Computed values

According to PBEsol, Mg2Ge2As3P (C2) has a longitudinal acoustic velocity (polycrystalline average) of 4.909 km/s, a transverse sound velocity v_t of the polycrystalline aggregate of 2.582 km/s and a θ_D from the mean sound velocity of 298.5 K.

At the r²SCAN level, Al3BP2As2 (Pmm2) shows a longitudinal acoustic velocity (polycrystalline average) of 7.187 km/s, a transverse sound velocity v_t of the polycrystalline aggregate of 4.164 km/s and a θ_D from the mean sound velocity of 513.0 K.

At the HISS level, Hg2Zn4TeSSe4 (C2) shows a longitudinal acoustic velocity (polycrystalline average) of 3.908 km/s, a transverse sound velocity v_t of the polycrystalline aggregate of 2.017 km/s and a θ_D from the mean sound velocity of 230.1 K.

At the PET-OMat-S (machine-learned potential) level, AgCu7 (Fm-3m) shows a longitudinal acoustic velocity (polycrystalline average) of 4.556 km/s, a transverse sound velocity v_t of the polycrystalline aggregate of 2.141 km/s and a θ_D from the mean sound velocity of 308.2 K.

According to WC, CsBeAs (P63/mmc) has a longitudinal acoustic velocity (polycrystalline average) of 4.092 km/s, a transverse sound velocity v_t of the polycrystalline aggregate of 2.496 km/s and a θ_D from the mean sound velocity of 278.1 K.

According to PBEsol, Nb4CN (C2/m) has a longitudinal acoustic velocity (polycrystalline average) of 7.103 km/s, a transverse sound velocity v_t of the polycrystalline aggregate of 3.899 km/s and a θ_D from the mean sound velocity of 541.8 K.

At the PBEsol level, Zn3In3As2PTe3 (Cm) shows a longitudinal acoustic velocity (polycrystalline average) of 3.981 km/s, a transverse sound velocity v_t of the polycrystalline aggregate of 2.139 km/s and a θ_D from the mean sound velocity of 235.3 K.

According to PBEsol, Mg6NiPtPd4 (I4/mmm) has a longitudinal acoustic velocity (polycrystalline average) of 4.798 km/s, a transverse sound velocity v_t of the polycrystalline aggregate of 2.517 km/s and a θ_D from the mean sound velocity of 338.5 K.

According to PBEsol, Sr3FeCu2O6 (C2/m) has a longitudinal acoustic velocity (polycrystalline average) of 5.899 km/s, a transverse sound velocity v_t of the polycrystalline aggregate of 3.257 km/s and a θ_D from the mean sound velocity of 459.5 K.

According to MACE-MPA-0 (machine-learned potential), MgAl2Se4 (Fd-3m) has a longitudinal acoustic velocity (polycrystalline average) of 4.862 km/s, a transverse sound velocity v_t of the polycrystalline aggregate of 2.447 km/s and a θ_D from the mean sound velocity of 289.3 K.

At the MACE-MPA-0 (machine-learned potential) level, MgScNiCu (F-43m) shows a longitudinal acoustic velocity (polycrystalline average) of 4.934 km/s, a transverse sound velocity v_t of the polycrystalline aggregate of 2.598 km/s and a θ_D from the mean sound velocity of 344.6 K.

At the PBEsol level, Ca2Pd2Ru2Si3Ge (C2) shows a longitudinal acoustic velocity (polycrystalline average) of 5.899 km/s, a transverse sound velocity v_t of the polycrystalline aggregate of 3.381 km/s and a θ_D from the mean sound velocity of 435.9 K.

According to PET-OMat-S+D3(BJ) (machine-learned potential), Ca6GeO8 (Fm-3m) has a longitudinal acoustic velocity (polycrystalline average) of 7.641 km/s, a transverse sound velocity v_t of the polycrystalline aggregate of 4.528 km/s and a θ_D from the mean sound velocity of 620.9 K.

According to PBEsol, Ca2Pt2CoNiP4 (C222) has a longitudinal acoustic velocity (polycrystalline average) of 5.173 km/s, a transverse sound velocity v_t of the polycrystalline aggregate of 2.726 km/s and a θ_D from the mean sound velocity of 366.9 K.

According to HSE06, Y6ZnAg (I4/mmm) has a longitudinal acoustic velocity (polycrystalline average) of 3.853 km/s, a transverse sound velocity v_t of the polycrystalline aggregate of 2.128 km/s and a θ_D from the mean sound velocity of 229.6 K.

According to MACE-MPA-0 (machine-learned potential), V6PdSb (Pm-3) has a longitudinal acoustic velocity (polycrystalline average) of 5.240 km/s, a transverse sound velocity v_t of the polycrystalline aggregate of 2.655 km/s and a θ_D from the mean sound velocity of 364.3 K.